Calculated properties

clean Ni(111), ordered monolayer of the thiol C12H10S (R-SH → RS* + ½ H2, R = biphenyl-4-yl), Γ = 3.21 molecules nm⁻², 1/cell
functional: optB88-vdW on rev-vdW-DF2 geometries
remark: not checked against measurements
average reaction energy per adsorbate (uncoated surface and gas as reference, negative = favourable): -2.59 eV

nitrogen incorporated in place of oxygen in an amorphous In-Ga-O network (In-to-Ga ratio of 1 to 5), averaged over sites
functional: HSE06 hybrid DFT
remark: a learned potential made the glass; not checked against measurements, and a related check on crystals missed; the sites that gave a value needn't be typical
ΔE_rxn of O vacancy filling (½N2 reference, charge +2 → -1, EF = EC, negative when favored): -1.36 eV

the reaction SiH3CH3* → SiH2CH3* + H* on Si-terminated TaSi2(10-12) precovered with 15.7 F per nm², 1.53 nm² cell
functional: RPBE//rev-vdW-DF2
remark: the layer has a lower arrangement that the search missed; the surface itself rearranges; counts from the reactant's rearranged layer; the search may have missed a lower arrangement of the layer; may include a further rebuilding of the surface; it binds differently on the clean surface
ΔETS relative to the clean surface (gas-phase reference for both): 1.32 eV

amorphous In-Ga-Zn-O (In:Ga:Zn = 5:1:3), Ga atom (bonded to 4 O; 3.00 Å from the defect) at an O vacancy holding one H (charge -1; as H on metal; the missing O was bonded to 4 In; nearest metals In at 1.7 Å, In at 1.8 Å, In at 2.2 Å, In at 2.4 Å and Zn at 3.2 Å)
functional: r2SCAN meta-GGA
remark: such values missed their lab check; a learned potential made the glass; it may ionize in a larger cell; metals trap two of the electrons, and in HSE06 such forms are almost never as stable as charge +1; the sign means little, as η is near 1
⁷¹Ga C_Q: -11.3 MHz
electric-field-gradient (EFG) asymmetry η: 0.96

mono-Cl-terminated Si(100)-(2×1) (one Cl bonded to each dimer atom), etch step Cl(g) → Cl (on its neighbour Si), with the surface's C-Si (the named bond) parted (the first reaction of Cl• near the C-Si dimer bond of (*Si)2(*SiCl)CCl; C in place of the reacting Si atom), surface area of 1.18 nm² per cell
functional: rev-vdW-DF2//r²SCAN+rVV10
remark: not checked against measurements; without the halogen atom's spin-orbit coupling
adsorption energy of the unreacted molecule (negative = exothermic): -0.43 eV

C replacing O near the interface of an amorphous HfO2 layer on amorphous In3GaZn2O8, 6.4 Å into the a-In3GaZn2O8 from interface 2
functional: HSE06 hybrid DFT
remark: one site in one model; a metastable level; the glass itself may hold the carrier; includes a wider rearrangement of the stack; this method missed its lab check
(+5/+4) charge transition level above the a-In3GaZn2O8 VBM: 0.35 eV

RuF on Ru/Si-terminated CsCl-type RuSi(110) precovered with 4.1 F atoms per square nanometre, in-plane cell area 0.97 nm²
functional: rev-vdW-DF2
shortest Ru–Si bond length between adsorbate and surface: 2.30 Å
shortest Ru-Ru bond length at the adsorbate/surface interface: 2.39 Å
d_Ru–F of the adsorbed species: 1.86 Å

Ir(111), with a quarter layer of O in fcc hollows (2×2), Ti atom (bonded to 4 O, and to O of the surface) of intact adsorbed Ti(OMe)4, coverage 0.98 per nm²
functional: r²SCAN ΔSCF on r²SCAN+rVV10 geometries
remark: its lab check passed, but had no case like this; its calibration, in a metal, may not carry over; a bond of the surface opens; less sure for a transition metal in a compound
BE(Ti 2p3/2) relative to the Fermi edge with single-line experimental calibration: 455.85 eV

an N vacancy with added H near the interface of SiO2 on the polar faces of GaN, 5.9 Å into the GaN from interface 2, the N face, (000-1), of GaN against SiO2
functional: HSE06 hybrid DFT
remark: one site in one model; the passivant doesn't stay bonded at the defect; this method missed its lab check
(+2/0) charge transition level above the VBM of GaN: 2.25 eV

Ru in Fm-3m, under a constant hydrostatic pressure of 4 GPa, in tension along [111], other stresses relaxed, stress and strain counted from the hydrostatic state
functional: RPBE
Cauchy stress at 1% tensile strain: 5.55 GPa
Cauchy stress at 2.5% tensile strain: 13.3 GPa

β-Si3N4(0001) terminated with 6.0 NH2 and 6.0 NH groups per nm², reaction N-H* + NiCp2 → N-Ni(C5H5)* + CpH (first ligand exchange), A = 1.50 nm² per surface cell
functional: HSE06-D3(BJ)//r²SCAN+rVV10
remark: r2SCAN+rVV10 missed its lab check on barriers; a second program differs on some of this step's energies
forward reaction barrier from the adsorbed state: 1.70 eV
ETS relative to separated reactants: 1.14 eV
reverse activation barrier measured from the adsorbed final state: 0.71 eV
overall reaction barrier, maximum energy rise from any state to a subsequent state, including product desorption: 1.70 eV

pseudomorphic Si0.5Ge0.5 layer on the Si(001) substrate, interstitial H (charge +1; 8.3 Å into the Si0.5Ge0.5 from the interface; nearest its centre are H at 0.0 Å, Si at 1.6 Å and Ge at 1.7 Å) in a stack
functional: PBEsol on HSE06 geometries
remark: atoms' shifts narrowly missed their lab check; one small model of the interface
mean initial-state Si 2p core-level shift (CLS) in binding energy due to the defect for 2 atoms at 4.2 Å from its centre: 0.24 eV

migration of O vacancies along the (210) twin boundary in the monoclinic phase of HfO2, q = +2 e
functional: DD-PBE0
remark: the same calculation in r2SCAN missed its lab check; no finite-size charge correction; the two grains differ in potential
migration barrier Em, [001] direction: 1.01 eV
Em in the plane, perpendicular to [001]: 1.82 eV
migration barrier along the easiest direction, referenced to bulk: 0.18 eV

single adatom of Co on Cu(111) with one quarter of its top-layer sites taken by Pt
functional: DFT (PBEsol)
remark: not checked against measurements; the added element's arrangement is assumed
minimum activation energy for surface diffusion by hopping: 0.241 eV

bare α-quartz SiO2(0001), closed by siloxane bridges, band of the Si-O stretch of O bonded to Hf and Si (mixed with the Hf-O stretch of O bonded to Hf and Si; one mode per cell) at the reacting site after the step Hf(NEtMe)4 → Hf(NEtMe)3* + NEtMe*, 1.4 nm² cell
functional: r²SCAN+rVV10
remark: not checked against measurements; the product may have lower forms
absolute IR intensity A per cell (E-field perpendicular to the surface): 190 km/mol

PtI_ads → Pt_ads + I_ads on the (111) surface of platinum
functional: rev-vdW-DF2
remark: this method puts whole depositions too far uphill
reaction energy relative to isolated adsorbed species, without coadsorbate interactions: 0.11 eV